HSE06 predicts that 25% Zr-substituted polar orthorhombic HfO$_{2}$ (Pca21) with layer-by-layer dopant filling of adjacent cation planes normal to a (fully relaxed (zero stress), Hf$_{24}$Zr$_{8}$O$_{64}$ supercell, single ferroelectric domain, Voigt axes 1 ∥ long lattice vector and 3 ∥ P counted from fluorite) (remark: not checked against measurements) has a piezoelectric constant e33 of -1.32 C/m², a piezoelectric constant e31 of -1.88 C/m², a piezoelectric constant e32 of -1.50 C/m², a piezoelectric constant e15 of -0.31 C/m² and a piezoelectric constant e24 of 0.57 C/m². r²SCAN+rVV10 predicts that Hf$_{0.5}$Zr$_{0.5}$O$_{2}$ (polar orthorhombic, Pca2_1) co-doped with La on 6.25% and Ce on 3.12% of cation sites, with charge-compensating vacancies on 1.56% of the O sublattice (0 GPa, Zr$_{15}$Hf$_{14}$La$_{2}$CeO$_{63}$ quasirandom supercell, single configuration, single domain, 1-axis on the long axis, 3-axis on the polarization vector as defined from cubic fluorite) (remark: not checked against measurements) has a piezoelectric constant e33 of -1.52 C/m², a piezoelectric constant e31 of -1.26 C/m², a piezoelectric constant e32 of -1.53 C/m², a piezoelectric constant e15 of -0.20 C/m² and a piezoelectric constant e24 of 0.66 C/m². HSE06 gives wurtzite GaN with Sr on 4.17% of the cation sites and Sn on 4.17% of the cation sites (stress-free, one quasi-random Ga44Sr2Sn2N48 cell, single domain) (remark: not checked against measurements) a piezoelectric constant e33 of 0.82 C/m², a piezoelectric constant e31 of -0.41 C/m², a piezoelectric constant e15 of -0.31 C/m² and a piezoelectric constant e31,f of a clamped film of -0.64 C/m². HSE06 gives Hf-doped wurtzite Al$_{0.67}$Sc$_{0.33}$N with Hf on 18.8% of cation sites and charge-compensating vacancies on 6.25% of cation sites (unstressed single-domain crystal, disorder represented by a single Al$_{20}$Sc$_{16}$Hf$_{9}$N$_{48}$ quasirandom cell) (remark: not checked against measurements) a piezoelectric constant e33 of 5.41 C/m², a piezoelectric constant e31 of -0.93 C/m², a piezoelectric constant e15 of -0.03 C/m² and a piezoelectric constant e31,f of a clamped film of -6.91 C/m². r2SCAN gives wurtzite GaN with Ca on 8.33% of the cation sites and Si on 8.33% of the cation sites (stress-free, one quasi-random Ga40Ca4Si4N48 cell, single domain) (remark: not checked against measurements) a piezoelectric constant e33 of 0.73 C/m², a piezoelectric constant e31 of -0.37 C/m², a piezoelectric constant e15 of -0.31 C/m² and a piezoelectric constant e31,f of a clamped film of -0.59 C/m². LDA gives Pca2₁ Hf$_{0.5}$Zr$_{0.5}$O$_{2}$ with 6.25% La on cation sites, compensated by vacancies on 1.56% of O sites (biaxially strained (+1%) (001) film, one Hf$_{15}$Zr$_{15}$La$_{2}$O$_{63}$ special quasi-random supercell, monodomain state, direction 1 the long axis and direction 3 the polar axis, with P measured from fluorite) (remark: not checked against measurements) a piezoelectric constant e33 of -1.88 C/m², a piezoelectric constant e31 of -1.59 C/m², a piezoelectric constant e32 of -1.62 C/m², a piezoelectric constant e15 of -0.31 C/m² and a piezoelectric constant e24 of 0.61 C/m². PBEsol predicts that w-GaN:Gd with Gd at 33.3% of cation sites ((0001) monodomain film, in-plane biaxial strain 0%, a single quasi-random Ga$_{32}$Gd$_{16}$N$_{48}$ configuration) (remark: not checked against measurements) has a piezoelectric constant e33 of 1.62 C/m², a piezoelectric constant e31 of -0.65 C/m², a piezoelectric constant e15 of -0.35 C/m² and a piezoelectric constant e31,f of a clamped film of -1.51 C/m². LDA predicts that Pca2₁ ZrO$_{2}$ with 6.25% Nd on cation sites, compensated by vacancies on 1.56% of O sites (0 GPa, Zr$_{30}$Nd$_{2}$O$_{63}$ quasirandom supercell, single configuration, single domain, 1-axis on the long axis, 3-axis on the polarization vector as defined from cubic fluorite) (remark: not checked against measurements) has a piezoelectric constant e33 of -1.87 C/m², a piezoelectric constant e31 of -0.98 C/m², a piezoelectric constant e32 of -1.73 C/m², a piezoelectric constant e15 of -0.14 C/m² and a piezoelectric constant e24 of 0.76 C/m².